We ran LDA on wurtzite AlN with 8.33% Ca and 8.33% Zr on the cation sublattice (fully relaxed, single Al40Ca4Zr4N48 SQS) and found that its clamped static relative permittivity perpendicular to the c axis is 9.38 and its κ_33 (static, fixed strain) is 11.83.
We ran r2SCAN+rVV10 on wurtzite Al0.83Sc0.17N with 8.33% Ga on the cation sublattice (fully relaxed, single Al36Sc8Ga4N48 SQS) and found that its clamped static relative permittivity perpendicular to the c axis is 8.77 and its κ_33 (static, fixed strain) is 10.96.
When wurtzite Al0.75Sc0.25N with Hf on 8.33% of the cation sites and C on 8.33% of the anion sites (stress-free, one quasi-random Al32Sc12Hf4C4N44 cell) is calculated with r2SCAN+rVV10, the clamped static relative permittivity perpendicular to the c axis is 9.89 and the κ_33 (static, fixed strain) is 15.58.
We ran r2SCAN+rVV10 on wurtzite AlN with Zn on 16.7% of the cation sites and Ta on 8.33% of the cation sites (stress-free, one quasi-random Al36Zn8Ta4N48 cell) and found that its clamped static relative permittivity perpendicular to the c axis is 8.95 and its κ_33 (static, fixed strain) is 10.72.
When wurtzite AlN with Ga on 8.33% of the cation sites and La on 8.33% of the cation sites (stress-free, one quasi-random Al40Ga4La4N48 cell) is calculated with PBEsol, the clamped static relative permittivity perpendicular to the c axis is 10.35 and the κ_33 (static, fixed strain) is 12.05.
When wurtzite Ga0.75Sc0.25N with 50% Al on the cation sublattice (fully relaxed, single Al24Sc12Ga12N48 SQS) is calculated with PBEsol (remark: not checked against measurements), the clamped static relative permittivity perpendicular to the c axis is 10.06 and the κ_33 (static, fixed strain) is 12.99.
When wurtzite AlN with 25% Be and 25% Ge on the cation sublattice (fully relaxed, single Al24Be12Ge12N48 SQS) is calculated with HSE06, the clamped static relative permittivity perpendicular to the c axis is 9.06 and the κ_33 (static, fixed strain) is 10.15.
When wurtzite GaN ((0001) film at 0% biaxial strain) is calculated with r²SCAN (remark: not checked against measurements), the clamped static relative permittivity perpendicular to the c axis is 9.61 and the κ_33 (static, fixed strain) is 10.63.
When wurtzite AlN with 25% Mg and 12.5% Ta on the cation sublattice ((0001) film, -3% biaxial strain, one Al30Mg12Ta6N48 SQS) is calculated with PBEsol (remark: not checked against measurements), the clamped static relative permittivity perpendicular to the c axis is 9.28 and the κ_33 (static, fixed strain) is 11.10.
When wurtzite ZnO with 66.7% Mg on the cation sublattice ((0001) film, +1% biaxial strain, one Mg32Zn16O48 SQS) is calculated with PBEsol (remark: not checked against measurements), the clamped static relative permittivity perpendicular to the c axis is 6.77 and the κ_33 (static, fixed strain) is 8.37.
When wurtzite AlN with 33.3% Y on the cation sublattice ((0001) film, -1% biaxial strain, one Al32Y16N48 SQS) is calculated with r2SCAN+rVV10 (remark: not checked against measurements), the clamped static relative permittivity perpendicular to the c axis is 10.32 and the κ_33 (static, fixed strain) is 13.17.
When wurtzite Al0.75Sc0.25N with 33.3% Ga on the cation sublattice (fully relaxed, single Al20Ga16Sc12N48 SQS) is calculated with r2SCAN+rVV10, the clamped static relative permittivity perpendicular to the c axis is 9.64 and the κ_33 (static, fixed strain) is 12.04.